Calculated properties

[DFT-PBE] LaFe2Co3 (space group P6/mmm, No. 191): density = 7.92 g cm⁻³, ΔE vs. competing phases = 33 meV/atom, cohesive energy = 4.90 eV atom⁻¹, total DOS at the Fermi energy = 0.69 per eV per atom
[a learned potential, on a structure that the potential relaxed and DFT didn't] NaBiB2O6 (space group C2/m, No. 12): MLIP-relaxed volume (no DFT relaxation) = 10.63 Å3/atom, ΔEf with both energy and relaxation from an ML potential instead of DFT = -1.791 eV atom⁻¹, MLIP energy above competing phases (MLIP-relaxed structure, no DFT relaxation) = 246 meV/atom